First-principles data

We ran HSE06 on interstitial O at the Σ3 (112)[1-10] symmetric tilt grain boundary in diamond-cubic Si (charge 0e, solute coverage 1/1.45 nm⁻²) (remark: not checked against measurements) and found that its ΔE<sub>seg</sub> for the lowest-energy segregation site, bulk Si interstitial reference (negative = attractive) is -0.80 eV.